First-principles data

| Formula | Symmetry | System | Method | Result | experimental value |
|---|---|---|---|---|---|
| zinc-blende BP | - | under biaxial strain of -1.2% in the (111) plane | r2SCAN meta-GGA | lattice parameter along the a axis 4.499 Å; volumetric mass density 3.048 g/cc; average nearest-neighbor distance 1.944 Å; d_min(B–first shell) 1.944 Å; maximum first-shell B–neighbour separation r_max 1.961 Å; strain perpendicular to the (111) plane 0.212 % | unstrained BP (sphalerite, F-43m): density 2.97 g/cm³ (theoretical (X-ray) density); unstrained BP (zincblende, F-43m): a = 4.54 Å (298 K) |
| In₂AuPd | P-3m1 | under biaxial strain of -3% in the (0001) plane | r2SCAN meta-GGA | lattice parameter along the a axis 4.103 Å; unit-cell parameter c 5.703 Å; volumetric mass density 10.64 g/cc; average nearest-neighbor distance 2.745 Å; d_min(In–first shell) 2.724 Å; maximum first-shell In–neighbour separation r_max 2.807 Å | - |